DFT results

formula, functional, remark, thermodynamic threshold energy at 0 K [eV]
the gas-phase dissociative electron attachment e⁻ + P(iPr)Cl2 → P(iPr)Cl⁻ + Cl, CCSD(T)//ωB97X-D3(BJ), not checked against measurements, 2.15